cobalt(II) sulfide (CoS) (P42/mmc) by HSE06 => computed band gap 0.00 eV
GaAgU (P63/mmc) by WC => DOS within ~0.2 eV of EF 1.379 states/eV per atom, near-EF spin polarization 49.84 %, maximum spin magnetic moment on a single atom 2.241 μB